First-principles data

Sc2Ga2Sn in P4/mbm by r²SCAN -> Vzz(Sc) -2.89 ×10²¹ V/m², ηQ(Sc) 0.93, Sc NQCC (absolute value) 15.4 MHz, highest nuclear quadrupole resonance frequency of scandium 2.99 MHz, Vzz(Ga) -6.84 ×10²¹ V/m², ηQ(Ga) 0.79
C₂₀H₃₆N₂O₄ in P1̄ by r2SCAN+rVV10 -> Vzz(N) -9.15 ×10²¹ V/m², ηQ(N) 0.46, N NQCC (absolute value) 4.52 MHz, highest nuclear quadrupole resonance frequency of nitrogen 3.91 MHz
scheelite-type samarium vanadate by r²SCAN -> Vzz(V) 4.44 ×10²¹ V/m², ηQ(V) 0.00, V NQCC (absolute value) 5.58 MHz, highest nuclear quadrupole resonance frequency of vanadium 1.20 MHz, Vzz(O) 2.95 ×10²¹ V/m², ηQ(O) 0.57
Ga₂AgIr₂ in P4/mbm by r²SCAN -> Vzz(Ag) 7.50 ×10²¹ V/m², ηQ(Ag) 0.00, Vzz(Ga) -6.76 ×10²¹ V/m², ηQ(Ga) 0.63, Ga NQCC (absolute value) 28.0 MHz, highest nuclear quadrupole resonance frequency of gallium 14.9 MHz
PtNiSb in P2₁/m by r²SCAN -> Vzz(Ni) 1.03 ×10²¹ V/m², ηQ(Ni) 0.58, Ni NQCC (absolute value) 4.04 MHz, highest nuclear quadrupole resonance frequency of nickel 2.13 MHz, Vzz(Sb) -5.59 ×10²¹ V/m², ηQ(Sb) 0.52
Au₄Sb in I4/m by r²SCAN -> Vzz(Sb) -0.31 ×10²¹ V/m², ηQ(Sb) 0.00, Sb NQCC (absolute value) 4.07 MHz, highest nuclear quadrupole resonance frequency of antimony 1.22 MHz
Bi₄YLa₂Ca in P2/m by r2SCAN+rVV10 -> Vzz(Ca) 0.06 ×10²¹ V/m², ηQ(Ca) 0.63, Ca NQCC (absolute value) 0.058 MHz, highest nuclear quadrupole resonance frequency of calcium 0.012 MHz, Vzz(Y) -0.41 ×10²¹ V/m², ηQ(Y) 0.22
Zn₁₂Ni₅Y₂ in R3̄m by r²SCAN -> Vzz(Y) 0.34 ×10²¹ V/m², ηQ(Y) 0.00
Nb₃Bi₂Se₆ in P6₃/mcm by r2SCAN+rVV10 -> Vzz(Bi) 64.8 ×10²¹ V/m², ηQ(Bi) 0.00, Bi NQCC (absolute value) 661 MHz, highest nuclear quadrupole resonance frequency of bismuth 110 MHz, Vzz(Nb) -5.61 ×10²¹ V/m², ηQ(Nb) 0.25
C16H11NO2 in P-1 by r2SCAN+rVV10 -> Vzz(N) -4.13 ×10²¹ V/m², ηQ(N) 0.57, N NQCC (absolute value) 2.04 MHz, highest nuclear quadrupole resonance frequency of nitrogen 1.82 MHz
Sc₆P₂OS₃ in C2/m by r²SCAN -> Vzz(P) 0.37 ×10²¹ V/m², ηQ(P) 0.02, Vzz(O) -1.96 ×10²¹ V/m², ηQ(O) 0.60, O NQCC (absolute value) 1.21 MHz, highest nuclear quadrupole resonance frequency of oxygen 0.343 MHz
C₁₈H₂₈N₄O₂S₂Si in P1̄ by r2SCAN+rVV10 -> Vzz(Si) 1.65 ×10²¹ V/m², ηQ(Si) 0.57, Vzz(O) 13.2 ×10²¹ V/m², ηQ(O) 0.46, O NQCC (absolute value) 8.16 MHz, highest nuclear quadrupole resonance frequency of oxygen 2.36 MHz